First-principles data

| formula | symmetry | case | functional | remark | result | experiment |
|---|---|---|---|---|---|---|
| Co (cobalt) | P6_3/mmc | (10-11) surface plane, non-reconstructed, terrace with the narrow spacing between its top two layers | r²SCAN+rVV10 on rescaled PBEsol geometries | not checked against measurements | E_vac − EF 4.83 eV | Co (phase not stated): work function 5 eV (typical literature value) |
| Cl_Si at the NiSi2(111)/3C-SiC(111) coincidence interface with Si termination on both sides | - | 1 solute per 1.13 nm², 9:13 surface unit cell match, twist angle 13.9°, SiC strain 2.9% and 2.9% | RPBE | the same calculation in r2SCAN missed its lab check; an idealized interface, with no sites tried inside the SiC; the conductor would break within itself first | ΔW_sep per solute atom (Rice-Wang), solute on the NiSi2 fracture surface, negative for embrittlement -1.22 eV | - |
| CH3CH(CH3)NC(CH3)NC(CH3)CH3 surface species on a NiAl(100) slab with aluminum termination | - | - | r²SCAN+rVV10//rev-vdW-DF2 | the same calculation in rev-vdW-DF2 missed its lab check | adsorption energy E_ads (negative = bound) -3.79 eV; formation energy relative to CH4(g), NH3(g) and H2(g) 5.16 eV | - |
| the gas-phase dissociative ionization e⁻ + TaF5(PH3) → TaF5 + PH3⁺ + 2 e⁻ | - | - | CCSD(T)//ωB97X-D3(BJ) | not checked against measurements | thermochemical onset at 0 K 10.40 eV | - |